With PBEsol, we obtain for indium diffusing interstitially in ZrSiO4 (space group I4_1/amd) (path: the lowest for long-range travel along one line, charge +3) (remark: a rival form or path lies close; not checked against measurements) a lowest principal value of the elastic dipole difference, saddle point minus orientation-averaged ground state (positive = expansive) of -18.2 eV, a second-largest eigenvalue of the migration dipole tensor P_sad − ⟨Pgs⟩, ground state averaged over its orientations, positive sign for dilation of 4.3 eV and a maximum eigenvalue of the elastic dipole difference P_saddle − ⟨Pgs⟩, with ⟨ ⟩ the average over orientations (positive = expansive) of 6.1 eV.

Calculations on the selenium–vacancy pair moving on the arsenic sublattice in zinc blende GaAs (space group F-43m) (path: the lowest for long-range travel, charge -2) with r2SCAN (remark: a rival form or path lies close; this method missed its lab check) yield a lowest principal value of the elastic dipole difference, saddle point minus orientation-averaged ground state (positive = expansive) of -21.1 eV, a second-largest eigenvalue of the migration dipole tensor P_sad − ⟨Pgs⟩, ground state averaged over its orientations, positive sign for dilation of 1.4 eV and a maximum eigenvalue of the elastic dipole difference P_saddle − ⟨Pgs⟩, with ⟨ ⟩ the average over orientations (positive = expansive) of 6.6 eV.

Calculations on helium diffusing interstitially in cubic Sc2O3 (path: the lowest for long-range travel, charge 0) with PBEsol (remark: not checked against measurements) yield a lowest principal value of the elastic dipole difference, saddle point minus orientation-averaged ground state (positive = expansive) of -0.5 eV, a second-largest eigenvalue of the migration dipole tensor P_sad − ⟨Pgs⟩, ground state averaged over its orientations, positive sign for dilation of 2.1 eV and a maximum eigenvalue of the elastic dipole difference P_saddle − ⟨Pgs⟩, with ⟨ ⟩ the average over orientations (positive = expansive) of 5.8 eV.

With r2SCAN, we obtain for Cr migration by the interstitial mechanism in zinc-blende GaP (space group F-43m) (path: the lowest for long-range travel, charge +1) (remark: not checked against measurements) a lowest principal value of the elastic dipole difference, saddle point minus orientation-averaged ground state (positive = expansive) of 0.4 eV, a second-largest eigenvalue of the migration dipole tensor P_sad − ⟨Pgs⟩, ground state averaged over its orientations, positive sign for dilation of 4.3 eV and a maximum eigenvalue of the elastic dipole difference P_saddle − ⟨Pgs⟩, with ⟨ ⟩ the average over orientations (positive = expansive) of 4.3 eV.

Calculations on the zirconium–vacancy pair moving on the yttrium sublattice in cubic Y2O3 (space group Ia-3) (path: the lowest for long-range travel, charge -2) with PBEsol (remark: a rival form or path lies close; not checked against measurements) yield a lowest principal value of the elastic dipole difference, saddle point minus orientation-averaged ground state (positive = expansive) of -5.2 eV, a second-largest eigenvalue of the migration dipole tensor P_sad − ⟨Pgs⟩, ground state averaged over its orientations, positive sign for dilation of 4.9 eV and a maximum eigenvalue of the elastic dipole difference P_saddle − ⟨Pgs⟩, with ⟨ ⟩ the average over orientations (positive = expansive) of 14.9 eV.

With HSE06, we obtain for nitrogen diffusing interstitially in hafnon (HfSiO4) (path: the lowest for long-range travel, charge +3) (remark: not checked against measurements) a lowest principal value of the elastic dipole difference, saddle point minus orientation-averaged ground state (positive = expansive) of -1.5 eV, a second-largest eigenvalue of the migration dipole tensor P_sad − ⟨Pgs⟩, ground state averaged over its orientations, positive sign for dilation of 4.8 eV and a maximum eigenvalue of the elastic dipole difference P_saddle − ⟨Pgs⟩, with ⟨ ⟩ the average over orientations (positive = expansive) of 8.2 eV.

With r2SCAN, we obtain for gallium diffusing interstitially in wurtzite BeO (path: the lowest for long-range travel within one plane, charge +3) (remark: not checked against measurements) a lowest principal value of the elastic dipole difference, saddle point minus orientation-averaged ground state (positive = expansive) of -0.3 eV, a second-largest eigenvalue of the migration dipole tensor P_sad − ⟨Pgs⟩, ground state averaged over its orientations, positive sign for dilation of 2.9 eV and a maximum eigenvalue of the elastic dipole difference P_saddle − ⟨Pgs⟩, with ⟨ ⟩ the average over orientations (positive = expansive) of 5.9 eV.